Simulation summary

With the study of a defect in DD-RSH-CAM (with r²SCAN's lattice and size correction), we obtain for interstitial Ag in ScGa3N4 (Cm) a DD-RSH-CAM depth of the defect's deepest level from the nearer band edge of 0.66 eV.

With the study of a defect in DD-RSH-CAM (with r²SCAN+rVV10's lattice and size correction), we obtain for an Al interstitial (Al_i) in MgAl2Se4 (R-3m) a DD-RSH-CAM depth of the defect's deepest level from the nearer band edge of 1.10 eV.